Relaxed structures from a DFT study of Ag on Zn's site next to Al on Zn's site in ZnO (P63mc)

They can include metastable forms and reference structures, such as a clean host or a free molecule. Learned potentials proposed many of the starting structures, and made any amorphous part.

A periodic cell (AgAlO150Zn148), relaxed in r2SCAN:
300
Lattice="16.1778 0 0 -8.0889 14.0103 0 0 0 15.6339" pbc="T T T"
Zn 3.235 1.86 0.003
Zn 6.48 1.861 0.005
Zn 9.712 1.882 0.002
Zn 4.862 4.675 0.011
Zn 8.086 4.665 -0.001
Zn 11.319 4.677 -0.001
Zn 6.464 7.446 0.006
Zn -3.236 7.465 0
Zn 1.625 10.27 0.003
Zn 0.029 13.1 0.016
Zn 3.208 13.084 0.002
Ag -6.558 13.001 0.065
O -3.212 13.071 1.792
O -0.005 1.881 1.975
O 3.254 1.866 1.975
O 6.468 1.855 1.975
O 9.705 1.873 1.979
O 12.94 1.871 1.975
O -1.624 4.678 1.978
O 1.624 4.667 1.968
O 4.862 4.668 1.986
O 8.087 4.665 1.977
O 11.321 4.674 1.977
O -3.235 7.47 1.978
O 0 7.477 1.972
O 3.236 7.47 1.976
O 6.471 7.462 1.983
O 9.707 7.479 1.974
O -4.838 10.275 1.973
O -1.62 10.285 1.968
O 1.614 10.277 1.979
O 4.85 10.273 1.97
O 8.084 10.267 1.978
O -0.001 13.084 1.985
O 3.222 13.081 1.981
O 6.46 13.077 1.975
O -6.452 13.086 2.339
Zn 4.851 0.929 2.602
Zn 8.098 0.943 2.619
Zn 11.327 0.938 2.606
Zn 14.565 0.933 2.598
Zn 1.611 0.976 2.632
Zn -0.003 3.746 2.598
Zn 3.238 3.739 2.604
Zn 6.474 3.732 2.61
Zn 9.708 3.741 2.61
Zn 12.941 3.738 2.601
Zn -1.615 6.541 2.607
Zn 1.617 6.535 2.596
Zn 4.851 6.537 2.61
Zn 8.093 6.538 2.603
Zn 11.322 6.541 2.604
Zn -3.23 9.33 2.608
Zn 0 9.34 2.604
Zn 3.237 9.339 2.6
Zn 6.465 9.335 2.6
Zn 9.708 9.351 2.602
Zn -4.824 12.123 2.623
Zn -1.601 12.137 2.607
Zn 1.62 12.139 2.617
Zn 4.845 12.141 2.597
Zn 8.066 12.133 2.623
O 4.861 0.917 4.564
O 8.089 0.934 4.59
O 11.318 0.936 4.583
O 14.556 0.938 4.58
O 1.623 0.976 4.626
O -0.003 3.747 4.577
O 3.244 3.738 4.581
O 6.472 3.73 4.586
O 9.705 3.736 4.587
O 12.939 3.741 4.58
O -1.616 6.544 4.584
O 1.616 6.539 4.576
O 4.851 6.536 4.586
O 8.091 6.534 4.581
O 11.326 6.54 4.582
O -3.227 9.337 4.581
O -0.003 9.345 4.581
O 3.231 9.339 4.578
O 6.466 9.332 4.579
O 9.713 9.34 4.581
O -4.798 12.129 4.603
O -1.619 12.15 4.565
O 1.611 12.141 4.59
O 4.841 12.143 4.577
O 8.061 12.125 4.62
Zn -6.464 13.076 5.126
Zn -0.01 1.88 5.215
Zn 3.251 1.874 5.22
Zn 6.471 1.866 5.216
Zn 9.707 1.871 5.22
Zn 12.939 1.872 5.203
Zn -1.62 4.674 5.207
Zn 1.62 4.669 5.204
Zn 4.857 4.671 5.215
Zn 8.088 4.67 5.216
Zn 11.324 4.673 5.212
Zn -3.234 7.471 5.215
Zn 0.003 7.474 5.211
Zn 3.233 7.472 5.209
Zn 6.471 7.468 5.208
Zn 9.707 7.472 5.207
Zn -4.847 10.265 5.219
Zn -1.618 10.277 5.213
Zn 1.618 10.271 5.215
Zn 4.852 10.274 5.2
Zn 8.086 10.262 5.215
Zn 0.001 13.078 5.22
Zn 3.232 13.079 5.21
Zn 6.459 13.08 5.21
Zn -3.22 13.079 5.252
O -6.464 13.075 7.141
O -0.003 1.875 7.193
O 3.25 1.87 7.196
O 6.474 1.867 7.191
O 9.702 1.868 7.197
O 12.934 1.874 7.18
O -1.62 4.674 7.185
O 1.621 4.673 7.182
O 4.856 4.668 7.192
O 8.087 4.668 7.193
O 11.323 4.672 7.189
O -3.235 7.476 7.193
O 0.001 7.475 7.189
O 3.234 7.471 7.187
O 6.471 7.466 7.185
O 9.707 7.467 7.184
O -4.847 10.269 7.195
O -1.616 10.277 7.189
O 1.615 10.274 7.193
O 4.848 10.271 7.177
O 8.089 10.264 7.193
O -3.223 13.079 7.216
O -0.002 13.077 7.195
O 3.229 13.078 7.187
O 6.462 13.079 7.189
Zn 1.619 0.923 7.786
Zn 4.859 0.94 7.832
Zn 8.088 0.934 7.829
Zn 11.326 0.935 7.816
Zn 14.554 0.939 7.801
Zn 0.001 3.743 7.811
Zn 3.234 3.739 7.817
Zn 6.471 3.735 7.824
Zn 9.707 3.738 7.82
Zn 12.943 3.738 7.814
Zn -1.617 6.539 7.817
Zn 1.618 6.537 7.817
Zn 4.852 6.538 7.815
Zn 8.089 6.539 7.817
Zn 11.325 6.54 7.817
Zn -3.231 9.342 7.827
Zn -0.001 9.339 7.824
Zn 3.236 9.339 7.816
Zn 6.465 9.337 7.805
Zn 9.71 9.335 7.811
Zn -4.865 12.145 7.801
Zn -1.61 12.136 7.837
Zn 1.618 12.142 7.822
Zn 4.848 12.138 7.806
Zn 8.098 12.149 7.778
O 1.621 0.931 9.773
O 4.861 0.936 9.805
O 8.086 0.933 9.81
O 11.324 0.935 9.794
O 14.551 0.941 9.773
O 0.001 3.745 9.786
O 3.234 3.737 9.794
O 6.472 3.731 9.804
O 9.706 3.738 9.798
O 12.942 3.739 9.791
O -1.617 6.54 9.795
O 1.617 6.537 9.795
O 4.852 6.535 9.793
O 8.089 6.538 9.794
O 11.324 6.54 9.795
O -3.23 9.345 9.806
O -0.003 9.341 9.804
O 3.234 9.338 9.793
O 6.461 9.334 9.78
O 9.715 9.335 9.786
O -4.854 12.142 9.783
O -1.611 12.137 9.812
O 1.614 12.143 9.801
O 4.843 12.135 9.78
O 8.09 12.144 9.764
Zn -0.003 1.868 10.391
Zn 3.231 1.867 10.41
Zn 6.471 1.869 10.442
Zn 9.711 1.87 10.421
Zn 12.944 1.87 10.422
Zn -1.617 4.669 10.421
Zn 1.616 4.669 10.426
Zn 4.85 4.67 10.423
Zn 8.089 4.673 10.424
Zn 11.327 4.672 10.421
Zn -3.236 7.472 10.422
Zn 0.001 7.469 10.424
Zn 3.236 7.471 10.422
Zn 6.469 7.473 10.42
Zn 9.706 7.473 10.424
Zn -4.857 10.277 10.421
Zn -1.616 10.272 10.444
Zn 1.621 10.273 10.422
Zn 4.854 10.274 10.422
Zn 8.085 10.271 10.382
Zn -6.475 13.075 10.407
Zn -3.239 13.073 10.407
Zn 0.003 13.076 10.438
Zn 3.239 13.077 10.421
Zn 6.466 13.079 10.381
O 8.087 10.248 12.35
O 6.447 13.092 12.348
O -0.015 1.872 12.36
O 3.258 1.863 12.388
O 6.465 1.862 12.43
O 9.707 1.871 12.4
O 12.937 1.874 12.398
O -1.618 4.672 12.397
O 1.62 4.662 12.404
O 4.852 4.667 12.4
O 8.086 4.669 12.404
O 11.325 4.674 12.399
O -3.235 7.476 12.399
O 0.002 7.473 12.403
O 3.233 7.47 12.4
O 6.469 7.467 12.396
O 9.707 7.472 12.403
O -4.857 10.281 12.401
O -1.617 10.286 12.432
O 1.62 10.272 12.401
O 4.855 10.276 12.398
O -6.468 13.066 12.389
O -3.224 13.079 12.387
O -0.005 13.073 12.424
O 3.231 13.079 12.397
Zn 1.605 0.937 13.001
Zn 4.846 0.923 13.015
Zn 8.1 0.939 13.028
Zn 11.329 0.934 13.026
Zn 14.562 0.931 13.015
Zn -0.003 3.722 13.03
Zn 3.234 3.725 13.032
Zn 6.467 3.744 13.027
Zn 9.71 3.741 13.024
Zn 12.945 3.739 13.027
Zn -1.618 6.536 13.026
Zn 1.619 6.53 13.029
Zn 4.852 6.538 13.024
Zn 8.086 6.542 13.026
Zn 11.325 6.541 13.027
Zn -3.247 9.34 13.031
Zn 0.007 9.336 13.029
Zn 3.243 9.339 13.027
Zn 6.477 9.343 13.029
Zn 9.696 9.347 13.016
Zn -1.623 12.15 13.026
Zn 1.628 12.137 13.025
Zn 4.862 12.148 13.029
Zn 8.063 12.131 12.968
Zn -4.856 12.152 13.025
O 1.625 1.153 14.911
O 7.81 11.983 14.868
O 8.09 0.94 15.008
O 11.314 0.94 15.005
O 14.546 0.94 14.995
O 3.272 3.733 15.009
O 6.465 3.709 15.01
O 9.703 3.741 15.003
O 12.933 3.744 15.006
O -0.018 3.767 15.002
O -1.617 6.549 15.003
O 1.617 6.534 15.008
O 4.847 6.526 15.002
O 8.092 6.53 15.007
O 11.321 6.543 15.005
O -3.222 9.327 15.007
O 3.228 9.334 15.005
O 6.441 9.287 15.001
O -0.011 9.361 15.01
O 9.72 9.356 15.001
O -4.489 12.101 14.969
O 1.589 12.137 15.005
O 4.787 12.14 15
O 4.875 0.754 15.062
O -1.687 12.238 15.071
Zn -0.008 1.875 15.624
Zn 12.939 1.873 15.629
Zn 1.625 4.649 15.616
Zn -1.627 4.681 15.632
Zn 0.002 7.475 15.627
Zn 3.236 7.467 15.63
Zn 9.705 7.482 15.628
Zn 8.063 10.243 15.632
Zn -4.846 10.279 15.629
Zn -1.629 10.274 15.627
Zn 4.86 10.276 15.618
Al -3.184 13.06 15.626
Zn 6.429 13.079 15.625
